Calculated properties

## Br3Cl3INb3Te [Cm]
GLLB-SC results
calculated offset of the lowest direct bandgap above the fundamental bandgap with the GLLB-SC functional: 0.00 eV

## ZnGeN2 (zinc germanium dinitride) [I-42d]
GLLB-SC results
calculated offset of the lowest direct bandgap above the fundamental bandgap with the GLLB-SC functional: 0.00 eV

## In2KNaO5Zn [P3m1]
GLLB-SC results
calculated offset of the lowest direct bandgap above the fundamental bandgap with the GLLB-SC functional: 0.00 eV

## MgCdInAsSe2 [P3m1]
GLLB-SC results
calculated offset of the lowest direct bandgap above the fundamental bandgap with the GLLB-SC functional: 0.00 eV

## LiNbO2 [P63/mmc]
GLLB-SC results
calculated offset of the lowest direct bandgap above the fundamental bandgap with the GLLB-SC functional: 0.00 eV

## Ag2MgGeS4 [I-42m]
GLLB-SC results
calculated offset of the lowest direct bandgap above the fundamental bandgap with the GLLB-SC functional: 0.00 eV

## O5Tl5V [P1]
GLLB-SC results
calculated offset of the lowest direct bandgap above the fundamental bandgap with the GLLB-SC functional: 0.02 eV